Relaxed structures from a DFT study of Co on Ga's site at the perfect basal screw dislocation in GaN (P63mc)

They can include metastable forms and reference structures, such as a clean host or a free molecule. Learned potentials proposed many of the starting structures, and made any amorphous part.

The defect in the dipole's cell (CoGa287N288, charge +2, net moment 2 μB), relaxed in r2SCAN:
576
Lattice="16.6421 -15.5336 1.5917 16.5744 15.5336 -1.592 0 0 12.7345" pbc="T T T"
N 23.27 7.443 -0.684
Ga 10.366 8.076 -0.633
N 12.207 7.448 -0.478
Ga 21.432 8.093 -0.516
N 21.436 10.044 -0.495
Ga 12.213 10.657 -0.49
N 21.429 4.879 -0.409
Ga 12.22 5.498 -0.42
N 17.739 7.457 -0.409
Ga 15.899 8.089 -0.402
N 15.9 10.04 -0.403
Ga 17.74 10.678 -0.397
Ga 21.396 2.935 -0.253
N 15.905 4.863 -0.316
Ga 17.741 5.509 -0.326
N 17.733 12.629 -0.321
Ga 15.897 13.262 -0.296
N 12.203 2.26 -0.186
N 17.726 2.273 -0.139
Ga 15.894 2.914 -0.148
N 15.931 -0.319 0.136
Ga 17.759 0.327 0.11
N 21.446 -0.32 0.192
Ga 12.239 0.315 0.182
Ga 23.231 0.372 0.219
N 3.859 2.274 0.209
Ga 29.741 2.909 0.198
N 17.771 -2.903 0.323
Ga 15.931 -2.27 0.3
N 12.245 -2.918 0.392
Ga 21.46 -2.272 0.414
N 10.428 -0.324 0.379
N 26 2.225 0.353
Ga 10.412 -2.271 0.536
N 23.304 -2.882 0.629
Ga 7.603 2.903 0.556
N 7.612 4.853 0.609
Ga 26.05 5.477 0.64
N 10.403 -5.502 0.658
Ga 23.308 -4.85 0.654
N 27.013 -5.503 0.933
Ga 6.7 -4.849 0.94
N 9.431 7.443 0.947
Ga 24.203 8.082 0.887
N 6.69 -2.894 0.967
Ga 27.018 -2.313 1.047
Ga 24.213 2.902 1.033
N 24.219 4.845 0.983
Ga 9.441 5.489 0.961
N 20.502 7.46 1.091
Ga 13.136 8.084 1.122
N 13.138 10.036 1.109
Ga 20.505 10.678 1.114
N 28.852 -2.923 1.205
Ga 4.852 -2.272 1.176
N 9.391 2.245 1.24
N 13.147 4.858 1.195
Ga 20.501 5.515 1.186
N 14.975 7.452 1.19
Ga 18.662 8.095 1.176
N 18.664 10.044 1.186
Ga 14.979 10.671 1.191
N 26.999 -0.364 1.263
Ga 6.641 0.348 1.319
N 18.666 4.87 1.271
Ga 14.983 5.502 1.262
N 14.975 12.622 1.28
Ga 18.658 13.266 1.279
N 4.835 -0.32 1.392
Ga 28.844 0.314 1.449
N 20.476 2.275 1.381
Ga 13.137 2.911 1.396
Ga 18.648 2.922 1.43
N 32.532 -0.321 1.46
Ga 1.147 0.327 1.482
N 14.969 2.268 1.458
N 14.996 -13.268 1.729
N 18.696 -0.316 1.727
Ga 15.001 0.32 1.71
Ga 20.518 0.342 1.739
Ga 18.677 -12.612 1.754
N 13.176 -0.323 1.788
N 28.811 2.249 1.785
Ga 4.791 2.926 1.84
N 18.697 -10.662 1.914
Ga 15.012 -10.032 1.926
N 15.009 -2.91 1.907
Ga 18.694 -2.267 1.906
N 13.174 -10.682 1.996
Ga 20.533 -10.02 1.999
N 15.006 -8.083 1.996
Ga 18.694 -7.439 2.009
N 18.7 -5.487 1.999
Ga 15.008 -4.861 1.996
N 20.535 -2.899 2.008
Ga 13.171 -2.274 1.957
N 24.366 -0.283 1.987
Ga 9.44 0.315 1.963
N 6.59 2.243 2.024
Ga 26.983 2.854 1.952
N 20.535 -8.07 2.094
Ga 13.165 -7.452 2.067
N 13.17 -5.502 2.08
Ga 20.538 -4.854 2.071
N 9.466 -8.104 2.243
N 9.463 -2.906 2.169
Ga 24.262 -2.262 2.223
N 26.982 4.805 2.198
Ga 6.662 5.49 2.191
Ga 24.233 -7.453 2.297
N 24.24 -5.494 2.265
Ga 9.47 -4.858 2.262
N 7.635 -5.497 2.51
Ga 26.078 -4.879 2.514
Ga 7.638 -2.258 2.548
N 23.27 7.438 2.5
N 26.069 -2.924 2.6
N 10.387 4.85 2.593
Ga 23.272 5.487 2.586
Ga 10.367 8.08 2.553
N 12.206 7.449 2.705
Ga 21.432 8.091 2.668
N 21.437 10.043 2.689
Ga 12.21 10.669 2.693
N 3.921 -2.902 2.768
Ga 29.786 -2.278 2.823
N 7.686 -0.312 2.759
Co 26.054 0.312 2.827
N 23.211 2.246 2.757
Ga 10.378 2.907 2.829
N 21.433 4.873 2.777
Ga 12.22 5.498 2.763
N 17.739 7.456 2.774
Ga 15.9 8.09 2.783
N 15.901 10.04 2.781
Ga 17.741 10.678 2.786
Ga 21.404 2.927 2.933
N 15.906 4.863 2.867
Ga 17.742 5.508 2.857
N 17.734 12.63 2.863
Ga 15.899 13.264 2.888
N 2.075 -0.317 3.049
N 29.789 -0.328 3.001
Ga 3.9 0.338 3.033
N 12.203 2.261 2.997
N 17.727 2.272 3.043
Ga 15.895 2.915 3.035
Ga 31.618 0.322 3.07
N 17.754 -13.26 3.324
Ga 15.925 -12.618 3.334
N 15.933 -0.319 3.318
Ga 17.761 0.327 3.292
N 21.492 -0.316 3.367
Ga 12.239 0.315 3.365
N 3.86 2.275 3.392
Ga 29.747 2.918 3.383
N 15.936 -10.67 3.503
Ga 17.773 -10.025 3.511
N 17.771 -2.903 3.505
Ga 15.931 -2.27 3.483
Ga 23.299 0.365 3.455
N 21.463 -10.656 3.592
Ga 12.244 -10.047 3.61
N 17.771 -8.075 3.594
Ga 15.93 -7.443 3.586
N 15.934 -5.493 3.589
Ga 17.772 -4.855 3.582
N 12.245 -2.918 3.575
Ga 21.469 -2.271 3.595
N 10.428 -0.323 3.562
N 25.992 2.171 3.575
N 12.233 -8.096 3.665
Ga 21.465 -7.441 3.7
N 21.474 -5.485 3.678
Ga 12.243 -4.867 3.676
Ga 10.412 -2.271 3.72
Ga 7.603 2.903 3.739
Ga 10.397 -7.452 3.817
N 10.403 -5.501 3.841
Ga 23.311 -4.847 3.835
N 23.311 -2.881 3.804
N 7.613 4.853 3.792
Ga 26.049 5.489 3.821
N 23.303 -8.088 3.87
N 27.013 -5.499 4.119
Ga 6.7 -4.849 4.123
Ga 9.441 5.49 4.145
N 9.431 7.444 4.13
Ga 24.201 8.086 4.07
N 6.69 -2.894 4.15
Ga 27.015 -2.271 4.208
N 24.224 4.84 4.171
N 27.048 -0.28 4.348
Ga 24.189 2.898 4.254
N 20.502 7.459 4.274
Ga 13.136 8.087 4.304
N 13.136 10.039 4.288
Ga 20.505 10.679 4.297
N 28.844 -2.906 4.383
Ga 4.853 -2.272 4.36
N 9.391 2.245 4.423
N 13.147 4.858 4.379
Ga 14.983 5.502 4.445
Ga 20.501 5.513 4.369
N 14.974 7.453 4.373
Ga 18.662 8.095 4.359
N 18.664 10.044 4.37
Ga 14.977 10.673 4.374
Ga 6.641 0.349 4.503
N 18.666 4.869 4.454
N 14.972 12.625 4.462
Ga 18.658 13.266 4.463
N 4.836 -0.32 4.576
N 32.536 -0.319 4.645
Ga 28.88 0.337 4.603
N 14.969 2.268 4.641
N 20.476 2.27 4.562
Ga 13.137 2.912 4.579
Ga 18.648 2.92 4.612
Ga 1.15 0.328 4.668
N 14.999 -13.265 4.913
Ga 18.678 -12.612 4.938
N 18.703 -0.317 4.903
Ga 15.002 0.32 4.892
Ga 20.528 0.337 4.915
N 13.177 -0.323 4.971
N 28.808 2.268 4.966
Ga 4.791 2.927 5.024
N 18.697 -10.661 5.097
Ga 15.016 -10.029 5.107
N 15.009 -2.91 5.09
Ga 13.171 -2.274 5.14
Ga 18.697 -2.268 5.087
Ga 9.44 0.315 5.146
N 13.178 -10.676 5.177
Ga 20.534 -10.02 5.182
N 15.006 -8.081 5.179
Ga 13.166 -7.45 5.247
Ga 18.694 -7.439 5.192
N 18.7 -5.487 5.182
Ga 15.009 -4.861 5.179
N 20.538 -2.9 5.187
N 24.315 -0.304 5.2
N 6.59 2.243 5.207
Ga 26.99 2.92 5.16
N 20.535 -8.071 5.277
N 13.17 -5.501 5.261
Ga 20.539 -4.855 5.253
N 9.464 -8.097 5.423
N 24.247 -5.485 5.448
Ga 9.471 -4.857 5.445
N 9.463 -2.905 5.352
Ga 24.252 -2.253 5.412
N 26.995 4.851 5.373
Ga 6.662 5.491 5.374
Ga 24.237 -7.446 5.481
N 7.634 -5.495 5.693
Ga 26.084 -4.851 5.695
Ga 7.638 -2.257 5.732
N 23.269 7.441 5.682
Ga 10.365 8.085 5.734
N 26.082 -2.883 5.775
N 10.387 4.849 5.776
Ga 23.269 5.492 5.774
N 7.685 -0.312 5.943
N 23.195 2.241 5.944
Ga 12.219 5.5 5.946
N 12.205 7.451 5.888
Ga 21.431 8.093 5.851
N 21.436 10.044 5.873
Ga 12.212 10.667 5.877
N 3.921 -2.902 5.951
Ga 29.78 -2.273 6.007
Ga 26.045 0.339 6.014
Ga 10.378 2.907 6.012
N 15.905 4.862 6.05
N 21.43 4.874 5.96
Ga 17.741 5.508 6.04
N 17.738 7.456 5.957
Ga 15.899 8.09 5.966
N 15.899 10.04 5.964
Ga 17.739 10.679 5.97
N 17.733 12.63 6.046
Ga 21.395 2.928 6.12
Ga 15.896 13.263 6.071
N 2.075 -0.316 6.235
N 29.782 -0.322 6.178
Ga 3.9 0.338 6.217
N 12.203 2.26 6.18
N 17.727 2.271 6.225
Ga 15.895 2.914 6.217
Ga 31.614 0.322 6.254
N 17.756 -13.26 6.507
Ga 15.927 -12.616 6.519
N 15.934 -0.319 6.499
Ga 12.239 0.315 6.548
Ga 17.763 0.326 6.471
N 21.454 -0.322 6.561
Ga 23.253 0.349 6.64
N 3.86 2.275 6.576
Ga 29.748 2.918 6.574
N 15.937 -10.669 6.686
Ga 17.774 -10.025 6.695
N 17.773 -2.903 6.687
Ga 15.932 -2.27 6.665
N 10.428 -0.323 6.745
N 25.997 2.249 6.729
N 21.463 -10.656 6.775
Ga 12.256 -10.03 6.793
N 12.239 -8.084 6.849
N 17.771 -8.075 6.777
Ga 15.931 -7.442 6.77
N 15.934 -5.492 6.772
Ga 17.773 -4.855 6.765
N 12.246 -2.918 6.758
Ga 21.464 -2.274 6.782
Ga 21.464 -7.442 6.883
N 21.472 -5.487 6.861
Ga 12.243 -4.867 6.859
Ga 10.412 -2.271 6.903
Ga 7.603 2.903 6.923
Ga 10.398 -7.45 7.001
N 10.403 -5.499 7.024
Ga 23.309 -4.85 7.02
N 23.305 -2.891 6.989
N 7.612 4.853 6.976
Ga 26.048 5.496 7.008
N 23.304 -8.087 7.051
N 27.011 -5.492 7.299
Ga 6.699 -4.848 7.307
N 6.689 -2.893 7.334
Ga 9.441 5.49 7.327
N 9.431 7.443 7.312
Ga 24.201 8.088 7.254
Ga 27.027 -2.269 7.422
Ga 24.209 2.909 7.411
N 24.22 4.853 7.354
Ga 4.852 -2.272 7.544
N 20.501 7.461 7.457
Ga 13.136 8.084 7.487
Ga 18.661 8.095 7.543
N 13.137 10.034 7.473
Ga 20.504 10.679 7.481
N 28.855 -2.917 7.57
N 27.042 -0.323 7.575
N 9.391 2.245 7.607
N 13.146 4.858 7.561
N 18.664 4.87 7.638
Ga 14.983 5.502 7.628
Ga 20.499 5.515 7.553
N 14.975 7.452 7.557
N 18.663 10.045 7.553
Ga 14.977 10.673 7.557
N 14.973 12.623 7.647
Ga 18.656 13.266 7.647
Ga 6.64 0.349 7.688
N 20.468 2.272 7.749
N 4.835 -0.319 7.761
N 32.532 -0.319 7.829
Ga 28.853 0.321 7.787
N 14.969 2.268 7.824
Ga 13.137 2.911 7.762
Ga 18.644 2.921 7.797
Ga 1.147 0.327 7.851
N 15 -13.264 8.095
Ga 18.678 -12.612 8.122
N 18.688 -0.318 8.091
Ga 15.002 0.32 8.075
Ga 20.508 0.338 8.102
N 28.81 2.262 8.15
N 13.177 -0.323 8.154
Ga 4.791 2.926 8.208
N 18.697 -10.661 8.281
Ga 15.017 -10.028 8.292
N 15.01 -2.909 8.273
Ga 13.172 -2.274 8.324
Ga 18.693 -2.269 8.272
Ga 9.44 0.315 8.33
Ga 26.988 2.912 8.325
N 13.179 -10.673 8.361
Ga 20.533 -10.021 8.366
N 15.008 -8.08 8.363
Ga 13.168 -7.446 8.433
Ga 18.694 -7.439 8.376
N 13.171 -5.498 8.446
N 18.698 -5.488 8.366
Ga 15.01 -4.86 8.362
Ga 20.538 -4.857 8.437
N 20.533 -2.902 8.373
N 24.302 -0.312 8.377
N 6.59 2.244 8.391
N 20.534 -8.072 8.46
N 9.463 -2.905 8.536
N 9.464 -8.09 8.607
N 24.243 -5.492 8.633
Ga 9.471 -4.857 8.629
Ga 24.25 -2.259 8.593
N 26.995 4.85 8.556
Ga 6.661 5.489 8.558
Ga 24.235 -7.449 8.664
N 7.634 -5.492 8.877
Ga 26.08 -4.858 8.881
Ga 7.638 -2.257 8.915
N 23.268 7.445 8.866
Ga 10.366 8.079 8.918
N 26.073 -2.903 8.97
N 10.387 4.849 8.959
Ga 23.268 5.496 8.955
Ga 21.43 8.094 9.035
N 3.919 -2.901 9.135
N 7.686 -0.312 9.127
N 23.196 2.244 9.116
N 21.429 4.877 9.143
Ga 12.219 5.498 9.13
N 12.206 7.448 9.072
N 17.738 7.457 9.141
Ga 15.899 8.09 9.149
N 15.899 10.04 9.148
N 21.435 10.045 9.056
Ga 12.211 10.663 9.06
Ga 29.781 -2.276 9.19
Ga 26.051 0.319 9.188
Ga 10.378 2.906 9.195
N 15.904 4.863 9.234
Ga 17.74 5.509 9.224
Ga 17.739 10.679 9.153
N 17.731 12.631 9.231
Ga 21.397 2.93 9.3
Ga 15.894 13.263 9.255
N 2.071 -0.316 9.42
N 29.779 -0.325 9.365
Ga 3.897 0.338 9.402
Ga 31.607 0.322 9.438
N 12.204 2.26 9.364
N 17.724 2.272 9.41
Ga 15.893 2.914 9.402
N 17.756 -13.26 9.691
Ga 15.926 -12.617 9.703
N 15.929 -0.319 9.685
N 21.446 -0.32 9.744
Ga 12.24 0.315 9.732
Ga 17.756 0.327 9.657
Ga 15.931 -2.27 9.85
Ga 23.244 0.355 9.801
N 3.859 2.274 9.76
Ga 29.745 2.914 9.752
N 15.937 -10.669 9.871
Ga 17.774 -10.025 9.879
Ga 17.772 -4.855 9.949
N 12.246 -2.917 9.942
N 17.771 -2.904 9.872
N 10.428 -0.323 9.929
N 25.999 2.241 9.906
N 21.462 -10.657 9.959
Ga 12.253 -10.03 9.977
N 12.239 -8.083 10.032
N 17.771 -8.075 9.961
Ga 15.931 -7.443 9.955
N 15.934 -5.492 9.956
N 21.47 -5.489 10.045
Ga 12.243 -4.866 10.044
Ga 21.461 -2.273 9.964
Ga 21.463 -7.443 10.067
Ga 10.412 -2.271 10.087
Ga 7.603 2.902 10.106
N 23.302 -8.09 10.235
Ga 10.399 -7.449 10.186
N 10.404 -5.498 10.208
Ga 23.307 -4.852 10.202
N 23.299 -2.894 10.174
N 7.612 4.852 10.159
Ga 26.05 5.493 10.189
Ga 24.201 8.088 10.437
N 27.012 -5.5 10.484
Ga 6.699 -4.848 10.491
N 6.689 -2.893 10.517
N 24.22 4.853 10.534
Ga 9.441 5.488 10.511
N 9.43 7.442 10.496
Ga 27.023 -2.277 10.605
Ga 24.215 2.91 10.578
N 20.501 7.462 10.641
Ga 4.852 -2.272 10.727
N 13.147 4.857 10.746
Ga 20.499 5.516 10.736
N 14.976 7.451 10.741
Ga 13.137 8.082 10.671
Ga 18.661 8.095 10.726
N 13.138 10.032 10.658
N 18.663 10.045 10.736
Ga 14.977 10.672 10.741
Ga 20.504 10.679 10.665
N 28.852 -2.921 10.754
N 27.036 -0.33 10.78
N 9.391 2.245 10.79
N 18.664 4.871 10.822
Ga 14.983 5.501 10.813
N 14.97 12.624 10.832
Ga 18.657 13.266 10.83
N 4.835 -0.32 10.943
Ga 6.641 0.348 10.871
N 20.469 2.274 10.931
Ga 13.137 2.911 10.946
N 32.522 -0.32 11.018
Ga 1.141 0.327 11.037
Ga 28.846 0.317 10.969
N 14.969 2.268 11.009
Ga 18.644 2.923 10.98
N 15 -13.265 11.279
Ga 18.677 -12.613 11.306
N 13.176 -0.323 11.339
N 18.685 -0.318 11.276
Ga 15.001 0.32 11.261
Ga 20.502 0.341 11.283
N 28.81 2.258 11.332
Ga 4.791 2.926 11.391
N 13.178 -10.676 11.545
N 18.696 -10.662 11.465
Ga 15.015 -10.031 11.477
N 15.008 -8.081 11.547
Ga 15.009 -4.86 11.547
N 15.009 -2.909 11.458
Ga 13.171 -2.274 11.508
Ga 18.692 -2.269 11.456
Ga 9.44 0.315 11.513
Ga 26.987 2.905 11.499
Ga 20.533 -10.021 11.55
N 20.534 -8.071 11.645
Ga 13.168 -7.448 11.617
Ga 18.693 -7.439 11.56
N 13.171 -5.499 11.63
N 18.698 -5.488 11.55
Ga 20.537 -4.856 11.621
N 20.533 -2.901 11.558
N 24.297 -0.316 11.555
N 6.59 2.243 11.575
N 9.463 -2.905 11.72
N 26.993 4.843 11.74
Ga 6.661 5.488 11.741
N 9.464 -8.091 11.791
Ga 24.233 -7.451 11.848
N 24.24 -5.492 11.817
Ga 9.471 -4.858 11.813
Ga 24.245 -2.261 11.772
N 7.634 -5.493 12.061
Ga 26.078 -4.869 12.062
Ga 7.638 -2.258 12.099
N 10.387 4.849 12.143
Ga 23.27 5.492 12.136
N 26.068 -2.913 12.153
N 3.92 -2.902 12.319
N 7.686 -0.312 12.31
N 23.197 2.252 12.295
Ga 29.776 -2.281 12.373
Ga 26.033 0.317 12.367
Ga 10.378 2.907 12.379
N 2.073 -0.317 12.601
N 29.752 -0.329 12.563
Ga 3.898 0.338 12.584
Ga 31.597 0.32 12.628
N 17.754 -13.261 12.876
Ga 15.924 -12.62 12.887
N 15.935 -10.671 13.056
N 21.462 -10.657 13.143
Ga 17.772 -10.026 13.063
N 17.77 -8.076 13.145
Ga 15.93 -7.444 13.139
N 15.934 -5.493 13.14
Ga 17.772 -4.855 13.134
Ga 12.251 -10.036 13.16
N 12.238 -8.088 13.216
N 21.471 -5.485 13.23
Ga 12.243 -4.868 13.228
Ga 21.464 -7.442 13.251
N 23.302 -8.09 13.419
Ga 10.398 -7.454 13.37
